Task: estimate the DFT-r2SCAN result for LaSi3N5 (P212121).
Answer: linear strain along a (%) per 1% increase in volume 0.25, axial strain εb (%) at a volume strain of 1% 0.25 and per cent change in c-axis length for a unit-cell volume change of 1 per cent 0.50

Q: What does DFT-r2SCAN give for tetragonal Sc4TiN5 (I4/mmm)?
A: The linear strain along a (%) per 1% increase in volume is 0.33 and the per cent change in c-axis length for a unit-cell volume change of 1 per cent is 0.34.

Task: estimate the r2SCAN+U result for hexagonal Ba3CoSb2O9 (P6_3/mmc).
Answer: linear strain along a (%) per 1% increase in volume 0.35 and per cent change in c-axis length for a unit-cell volume change of 1 per cent 0.30

Q: What does DFT-r2SCAN give for monoclinic SrSc2Si3O10 (P2_1/m)?
A: The linear strain along a (%) per 1% increase in volume is 0.29, the axial strain εb (%) at a volume strain of 1% is 0.43 and the per cent change in c-axis length for a unit-cell volume change of 1 per cent is 0.27.

Task: estimate the DFT-r2SCAN result for Fe2P-type dinickel phosphide.
Answer: linear strain along a (%) per 1% increase in volume 0.29 and per cent change in c-axis length for a unit-cell volume change of 1 per cent 0.43

Q: What does DFT-r2SCAN give for monoclinic lithium azide (C2/m)?
A: The linear strain along a (%) per 1% increase in volume is 0.38, the axial strain εb (%) at a volume strain of 1% is 0.39 and the per cent change in c-axis length for a unit-cell volume change of 1 per cent is 0.35.

Task: estimate the DFT-r2SCAN result for tetragonal CuFe2InSe4 (I-42m).
Answer: linear strain along a (%) per 1% increase in volume 0.35 and per cent change in c-axis length for a unit-cell volume change of 1 per cent 0.30

Task: estimate the r2SCAN+rVV10 result for CdI2-type hafnium disulfide.
Answer: linear strain along a (%) per 1% increase in volume 0.12 and per cent change in c-axis length for a unit-cell volume change of 1 per cent 0.75

Q: What does DFT-r2SCAN give for tetragonal CaAgTeF (P4/nmm)?
A: The linear strain along a (%) per 1% increase in volume is 0.29 and the per cent change in c-axis length for a unit-cell volume change of 1 per cent is 0.42.

Task: estimate the DFT-r2SCAN result for Sm2SCl4 (C2/c).
Answer: linear strain along a (%) per 1% increase in volume 0.45, axial strain εb (%) at a volume strain of 1% 0.38 and per cent change in c-axis length for a unit-cell volume change of 1 per cent 0.17

Task: estimate the DFT-r2SCAN result for rhombohedral Bi3ScO6 (R-3).
Answer: linear strain along a (%) per 1% increase in volume 0.35 and per cent change in c-axis length for a unit-cell volume change of 1 per cent 0.30

Task: estimate the DFT-r2SCAN result for rhombohedral Ba6Os2ON6 (R-3).
Answer: linear strain along a (%) per 1% increase in volume 0.24 and per cent change in c-axis length for a unit-cell volume change of 1 per cent 0.52

Task: estimate the r2SCAN+rVV10 result for stibioclaudetite (SbAsO3).
Answer: linear strain along a (%) per 1% increase in volume 0.28, axial strain εb (%) at a volume strain of 1% 0.38 and per cent change in c-axis length for a unit-cell volume change of 1 per cent 0.31

Q: What does DFT-r2SCAN give for Ba3Gd4O9 (R3)?
A: The linear strain along a (%) per 1% increase in volume is 0.31 and the per cent change in c-axis length for a unit-cell volume change of 1 per cent is 0.37.

Q: What does DFT-r2SCAN give for BaCuP2O7 (P-1)?
A: The linear strain along a (%) per 1% increase in volume is 0.10, the axial strain εb (%) at a volume strain of 1% is 0.68 and the per cent change in c-axis length for a unit-cell volume change of 1 per cent is 0.26.

Task: estimate the DFT-r2SCAN result for tetragonal Ag2MgGeS4 (I-4).
Answer: linear strain along a (%) per 1% increase in volume 0.32 and per cent change in c-axis length for a unit-cell volume change of 1 per cent 0.35